Calculated properties

At the r²SCAN+rVV10 level, RbTe (Pmma) shows a D_calc of 4.72 g cm⁻³, an energy above the lowest-energy combination of other phases of 32 meV atom⁻¹ and a cohesion energy of 2.67 eV/atom.

At the DFT (r2SCAN) level, Na₃FeO₂ (Imm2) shows a D_calc of 2.51 g cm⁻³ and a cohesion energy of 3.45 eV/atom.

At the r²SCAN+rVV10 level, (NH₄)₂(Br₂)Br₂ (I4/mmm) shows a D_calc of 2.53 g cm⁻³, an energy above the lowest-energy combination of other phases of 23 meV atom⁻¹ and a cohesion energy of 2.93 eV/atom.

At the r²SCAN+rVV10 level, YAcCl₆ (P6̄) shows a D_calc of 4.22 g cm⁻³, an energy above the lowest-energy combination of other phases of 28 meV atom⁻¹ and a cohesion energy of 4.81 eV/atom.

At the DFT (r2SCAN) level, Li2PtH2 (Immm) shows a D_calc of 7.12 g cm⁻³, an energy above the lowest-energy combination of other phases of -29 meV atom⁻¹, a cohesion energy of 3.25 eV/atom and a density of states at the Fermi energy of 0.07 per eV per atom.

At the DFT (r2SCAN) level, CaLa₂Cu₂O₆ (I4mm) shows a D_calc of 6.24 g cm⁻³, an energy above the lowest-energy combination of other phases of 71 meV atom⁻¹ and a cohesion energy of 5.65 eV/atom.

According to DFT (r2SCAN), LaMn₃Ni₂ (P6/mmm) has a D_calc of 6.92 g cm⁻³, an energy above the lowest-energy combination of other phases of 44 meV atom⁻¹, a cohesion energy of 3.98 eV/atom and a density of states at the Fermi energy of 0.76 per eV per atom.

According to r²SCAN+U, CsCoO₂ (C2/c) has a D_calc of 5.14 g cm⁻³ and an energy above the lowest-energy combination of other phases of 31 meV atom⁻¹.

According to r²SCAN+rVV10, ZnAlSbTe (R3m) has a D_calc of 4.95 g cm⁻³, an energy above the lowest-energy combination of other phases of 9 meV atom⁻¹ and a cohesion energy of 3.06 eV/atom.

At the DFT (r2SCAN) level, ZnAlPSe (Pmn2₁) shows a D_calc of 3.90 g cm⁻³, an energy above the lowest-energy combination of other phases of 13 meV atom⁻¹ and a cohesion energy of 3.53 eV/atom.

At the r²SCAN+rVV10 level, HgTa₂S₄ (R3̄m) shows a D_calc of 7.94 g cm⁻³, a cohesion energy of 5.27 eV/atom and a density of states at the Fermi energy of 0.57 per eV per atom.

According to DFT-PBE, EuPb (P4/mmm) has a D_calc of 9.39 g cm⁻³, a cohesion energy of 3.01 eV/atom and a density of states at the Fermi energy of 0.61 per eV per atom.